When a silicon vacancy (VSi) in zircon (ZrSiO<sub>4</sub>) (charge 0, spin 1, about C1 symmetry, nucleus: Zr with 8 O at 1.97 to 2.37 Å, 4.27 Å from the atom with the most spin) is calculated with HSE06 hybrid DFT (remark: a lower, rearranged state exists; the state is in doubt; the isotropic part lacks core polarization), the b(⁹¹Zr) (axial hf coupling, A∥ = a + 2b) is -0.56 MHz. We ran r2SCAN molecular dynamics on the recoil ejection of Al from the surface of initially clean Al(111) with 14.5 O atoms added per nm² (kick along the outward normal to the Al atom, which has 9 Al-Al and 3 Al-O bonds to the surface and lies 0.72 Å below the highest atom, 0.83 nm² cell at 0 K) (remark: this method missed its lab check on differences between elements' cohesive energies) and found that its recoil energy threshold is 9.98 eV and its recoil threshold energy normalised by the frozen-atom removal energy is 1.24.